Compound & Case & Method & Remark & Result \\
\hline
amorphous Al2O3 with 7.2 OH per nm² & F atom (bonded to Al of the surface; accepting an H bond from O) of reacted F2 (split into 2 × F (on Al)), coverage 0.90 per nm² & HSE06 ΔSCF on r2SCAN+rVV10 geometries & not checked against measurements; one small patch, and a learned potential made the glass; the surface is metastable, as it has a lower form; other products may be lower & F 1s binding energy minus that of F bonded to F in gaseous F₂ -5.57 eV \\
H-terminated Si(111) (one H per top-layer Si atom) & F atom (bonded to Si of the surface) of reacted NF3 (split into F2N (on Si) and F (on Si)), surface concentration Γ = 0.87 nm⁻² & r2SCAN ΔSCF on r2SCAN+rVV10 geometries & not checked against measurements; other products may be lower & F 1s core-level shift (CLS) from the line of F bound to N in gas-phase NF₃ -4.37 eV; initial-state contribution to the fluorine 1s chemical shift from fluorine bonded to nitrogen in NF₃ vapour -2.34 eV; core-hole screening part of the F 1s CLS relative to F bonded to N in an isolated NF₃ molecule -2.03 eV \\